Formula  Space group  System  Functional  Remark  Result
S at the Ag Σ11 (113) symmetric tilt GB with [1-10] tilt axis (fcc)  -  one solute atom per 0.70 nm²  RPBE  the same calculation in r2SCAN missed its lab check  E$_{seg}$ at the most favorable segregation site, relative to a substitutional site in bulk Ag (negative if bound) -0.08 eV
B$_{2}$H$_{6}$ on clean Cu$_{2}$O(111)  -  coverage 0.81 per nm², intact  r2SCAN+rVV10  at best metastable, as a reacted form is lower in r2SCAN+rVV10  shortest B(adsorbate)-Cu(surface) bond length 2.18 angstrom; shortest H(adsorbate)-Cu(surface) bond length 1.60 angstrom; maximum change in B–H bond length upon adsorption 0.073 angstrom
CuAu-ordered GaAlAs$_{2}$  -  $\mathrm{Re_{Ga}}$, an ordered alloy  DD-RSH-CAM  -  zero-phonon line for electron capture in charge state +1 1.43 eV; relaxation energy for electron capture in charge state +1 0.08 eV; peak photon energy emitted if electron capture by the +1 charge state is radiative 1.34 eV; emission FWHM at 300 K for electron capture in charge state +1 0.15 eV
hexagonal gallium nitride  -  $\mathrm{Zn_{Ga}}$-$\mathrm{Al_{Ga}}$ associate, charge 0, spin 1/2, about C1 symmetry, nucleus: Al with 4 N at 1.86 to 1.91 Å, part of the defect, 3.83 Å from the atom with the most spin  HSE06 hybrid DFT  -  aluminum-27 nuclear quadrupole coupling eQV_zz/h -2.67 MHz; η$_{EFG}$ 0.61; site spin magnetisation (Voronoi-cell integration) -0.001 electrons
gas-phase dissociation SnEt2Cl → SnEtCl + C2H5  -  -  CCSD(T)//ωB97X-D3(BJ)  not checked against measurements  D_0 1.25 eV
amorphous InGaZnO$_{4}$ slab bearing 6.9 OH per square nanometer of surface  -  band of the symmetric C-H stretch of CH3 bonded to Sn (2 modes per cell) at the reacting site after the step O-SnMe3* + H2O → O-SnMe2(OH)* + CH4 (earlier: SnMe4 binds at O-H and loses Me as CH4), 1.2 nm² cell  rev-vdW-DF2  such values missed their lab check in r2SCAN+rVV10; one small patch, and a learned potential made the glass; the product may have lower forms  intensity-weighted average harmonic wavenumber 2947 cm^-1
N$_{2}$H$_{4}$* → 2 NH$_{2}$* on Cl-precovered Mo(321) (7.2 Cl/nm²)  -  1.11 nm² cell  optB88-vdW//rev-vdW-DF2  the same calculation in rev-vdW-DF2 missed its lab check on clean surfaces' barriers  energy barrier for the surface reaction from the adsorbed initial state 0.55 eV; reverse activation barrier from the separately adsorbed products 3.20 eV; transition-state energy relative to that on the clean surface, both referenced to the gas phase 0.47 eV
TiSi  Pnma  Mo migration by the vacancy mechanism, on Ti's site, paired with a vacancy of Ti, axes b < c < a, rich limits set by the pure elements or spontaneous vacancies, ignoring other compounds  RPBE on r2SCAN geometries  the same calculation in r2SCAN missed its lab check; diffusion in real samples may be far faster  activation energy for diffusion including vacancy formation in the titanium-rich limit 6.45 eV; activation energy for diffusion including vacancy formation in the silicon-rich limit 4.97 eV